[RPBE] TaNiSi(1 0 1) slab [Pnma] (remark: on (101), next to Ni, Si and Ta): E_ads(dissociated N₂, adjacent fragments, RPBE) = -2.08 eV
[RPBE] chalcopyrite magnesium germanium arsenide(1 1 0) slab (remark: on (110), next to As, Ge and Mg): E_ads(dissociated N₂, adjacent fragments, RPBE) = 1.56 eV
[RPBE] Mn₂FeAl(1 1 2) slab [Imm2] (remark: on the first side of (112), next to Al, Fe and Mn): E_ads(dissociated N₂, adjacent fragments, RPBE) = -1.21 eV
[RPBE] SrEu₂Zn(0 0 1) slab [P4/mmm] (remark: on the Sr side of (001), next to Eu, Sr and Zn): E_ads(dissociated N₂, adjacent fragments, RPBE) = -2.66 eV
[RPBE] Th₂Zr₃Si₄(1 1 0) slab [P4₁2₁2] (remark: on (110), next to Si, Th and Zr): E_ads(dissociated N₂, adjacent fragments, RPBE) = -3.01 eV
[RPBE] Hf₃TiC₄(1 0 0) slab [Pm-3m] (remark: on the HfTiC2 side of (100), next to C, Hf and Ti): E_ads(dissociated N₂, adjacent fragments, RPBE) = -0.19 eV
[RPBE] Sc₂RhGa₈(1 1 3) slab [P4/mmm] (remark: on (113), next to Ga and Sc): E_ads(dissociated N₂, adjacent fragments, RPBE) = -0.16 eV
[RPBE] GdCo₂Ni₂B(0 0 1) slab [Cmm2] (remark: on the GdNi2 side of (001), next to Co, Gd and Ni): E_ads(dissociated N₂, adjacent fragments, RPBE) = -0.67 eV
[RPBE] DyTiSi(0 0 1) slab [P4/nmm] (remark: on (001), next to Dy, Si and Ti): E_ads(dissociated N₂, adjacent fragments, RPBE) = -1.12 eV
[RPBE] Ta₂BS(0001) slab [P6₃/mmc] (remark: on (0001), next to B and Ta): E_ads(dissociated N₂, adjacent fragments, RPBE) = -0.41 eV
[RPBE] HfMoSi(1 0 1) slab [Pnma] (remark: on (101), next to Hf, Mo and Si): E_ads(dissociated N₂, adjacent fragments, RPBE) = -1.69 eV
[RPBE] Sr₄In₂N(1 0 1) slab [I4₁/amd] (remark: on (101), next to In, N and Sr): E_ads(dissociated N₂, adjacent fragments, RPBE) = 0.26 eV
[RPBE] Sc₂NiGa₈(1 1 3) slab [P4/mmm] (remark: on (113), next to Ga and Sc): E_ads(dissociated N₂, adjacent fragments, RPBE) = 0.14 eV
[RPBE] Ti2InN [P63/mmc], (10-10) surface (remark: on (10−10), next to In and Ti): E_ads(dissociated N₂, adjacent fragments, RPBE) = -1.69 eV
[RPBE] La₂Rh₂Au(0 4 1) slab [Cmmm] (remark: on (041), next to Au, La and Rh): E_ads(dissociated N₂, adjacent fragments, RPBE) = 0.81 eV